With DFT-LDA, we obtain for Cd2GeSe4 (I-4) a formation energy from the elements of -0.41 eV/atom.
Calculations on monoclinic MgNi₂O₃ (C2/m, monoclinic) with optPBE-vdW (remark: doubtful: it includes the strain energy of another functional's geometry) yield a formation energy from the elements of -1.55 eV/atom.
With DFT (PBEsol), we obtain for rhombohedral W₂GaC (R3m, rhombohedral) a formation energy from the elements of 0.02 eV/atom.
Calculations on tetragonal CsLiCl₂ (P4/nmm, tetragonal) with WC (remark: doubtful: it includes the strain energy of another functional's geometry) yield a formation energy from the elements of -1.95 eV/atom.
Calculations on monoclinic Sr₂PdPtBi₂ (Pc, monoclinic) with HSE06 hybrid DFT yield a formation energy from the elements of -0.87 eV/atom.
With OFR2, we obtain for Cd6S5Se (P3m1) a formation energy from the elements of -0.72 eV/atom.
Calculations on trigonal CsCdTlCl₆ (P312, trigonal) with optB88-vdW (remark: doubtful: it includes the strain energy of another functional's geometry) yield a formation energy from the elements of -1.32 eV/atom.
With HSE06 hybrid DFT, we obtain for orthorhombic Ca₃SiO (Imma, orthorhombic) a formation energy from the elements of -1.51 eV/atom.
With r2SCAN meta-GGA, we obtain for orthorhombic IrRu₃ (Imm2, orthorhombic) a formation energy from the elements of -0.05 eV/atom.
With DFT (PBEsol), we obtain for monoclinic Ti₄Te₃Se (C2, monoclinic) a formation energy from the elements of -0.81 eV/atom.
Calculations on Sr2Hf3S8 (C2/m) with rSCAN (remark: doubtful: it includes the strain energy of another functional's geometry) yield a formation energy from the elements of -2.03 eV/atom.
Calculations on MgCd2Zn3Te6 (Pmm2) with PET-OMAD-S+D3(BJ) (machine-learned potential) yield a formation energy from the elements of -0.36 eV/atom.
Calculations on LaAg3Al2 (P6/mmm) with r2SCAN+SOC yield a formation energy from the elements of -0.28 eV/atom.
Calculations on orthorhombic HfWSi (Ima2, orthorhombic) with HSE06 hybrid DFT (remark: doubtful: it includes the strain energy of another functional's geometry) yield a formation energy from the elements of -0.43 eV/atom.
With DFT (PBEsol), we obtain for orthorhombic In₂GaBSb₃P (Pmm2, orthorhombic) a formation energy from the elements of 0.10 eV/atom.
Calculations on SrCaAu2Sn2 (P-3m1) with DFT-LDA (remark: doubtful: it includes the strain energy of another functional's geometry) yield a formation energy from the elements of -0.77 eV/atom.
Calculations on tetragonal BaCaMg (I4mm, tetragonal) with PET-OMAD-S (machine-learned potential) yield a formation energy from the elements of -0.02 eV/atom.
Calculations on 2H-vanadium diselenide (P6₃/mmc, hexagonal) with RPA@PBEsol (remark: doubtful: it includes the strain energy of another functional's geometry) yield a formation energy from the elements of -0.78 eV/atom.
Calculations on InGa4P2Sb3 (I-4m2) with r2SCAN meta-GGA yield a formation energy from the elements of -0.27 eV/atom.
Calculations on orthorhombic Nb₃B₄ (Immm, orthorhombic) with WC yield a formation energy from the elements of -0.84 eV/atom.
With DFT (PBEsol), we obtain for tetragonal RaNaSF (P4/nmm, tetragonal) a formation energy from the elements of -2.31 eV/atom.
With SCAN, we obtain for monoclinic ZrTiWSi₆ (P2, monoclinic) (remark: doubtful: it includes the strain energy of another functional's geometry) a formation energy from the elements of -0.40 eV/atom.
Calculations on orthorhombic GeSi₅C₆ (C222, orthorhombic) with PET-OMAD-S (machine-learned potential) yield a formation energy from the elements of -0.16 eV/atom.
With DFT (PBEsol), we obtain for hexagonal NaGeAs (P6₃mc, hexagonal) a formation energy from the elements of -0.26 eV/atom.
Calculations on BaAg2Sn3 (P6/mmm) with r2SCAN+D3(BJ)-ATM yield a formation energy from the elements of -0.30 eV/atom.
Calculations on TiAuZn (P63/mmc) with HSE06 hybrid DFT (remark: doubtful: it includes the strain energy of another functional's geometry) yield a formation energy from the elements of -0.33 eV/atom.
With GAM, we obtain for monoclinic PdTeBr₂ (P2₁/m, monoclinic) (remark: doubtful: it includes the strain energy of another functional's geometry) a formation energy from the elements of -0.32 eV/atom.
With PET-OMat-S (machine-learned potential), we obtain for cubic LiYPdGe (F4̄3m, cubic) a formation energy from the elements of -0.74 eV/atom.
Calculations on tetragonal SrCuBi (I4₁md, tetragonal) with r2SCAN+D3(BJ) yield a formation energy from the elements of -0.57 eV/atom.
With r2SCAN+rVV10, we obtain for trigonal LiTlHfF₆ (P312, trigonal) a formation energy from the elements of -3.41 eV/atom.
Calculations on TaIrCu4 (F-43m) with DFT (PBEsol) yield a formation energy from the elements of -0.15 eV/atom.
With PET-MAD-S 1.6 (machine-learned potential), we obtain for trigonal CaMg₂S₃ (P3̄m1, trigonal) a formation energy from the elements of -1.95 eV/atom.